DFT results

- bixbyite In2O3 (Ia-3), Ir on In's site, charge +2, spin 1, on the In site with 6 O at a mean 2.18 Å, about Ci symmetry, nucleus: O with 1 Ir at 1.91 Å and 3 In at 2.27 to 2.40 Å, 1.91 Å from the atom with the most spin, mean of 2 alike: HSE06 ¹⁷O principal hyperfine coupling constant (smallest in magnitude) 10.4 MHz, ¹⁷O HFC principal value Aii (second largest in magnitude) -15.3 MHz, ¹⁷O A-tensor eigenvalue of largest magnitude -22.4 MHz, core correction A1c to the ¹⁷O Fermi-contact hyperfine coupling 15.0 MHz
- SiC (P63mc), In on Si's site at the C core of the Frank partial of vacancy type, 4H polytype, Burgers vector 1/4[0001], line along ⟨11-20⟩, fault plane (0001), lowest core structure found, one defect per 12.3 Å of line: r2SCAN (remark: not checked against measurements) +1/0 charge-state transition energy at the dislocation core, referenced to the bulk valence band edge 0.87 eV, 0/-1 charge-state transition energy at the dislocation core, referenced to the bulk valence band edge 1.26 eV, ε(0/-1) − E_VBM in the bulk 0.22 eV